When RbRh₂P₂ [I4/mmm, #139] is calculated with r2SCAN+rVV10, the total magnetic moment per atom is 0.0 μB per atom.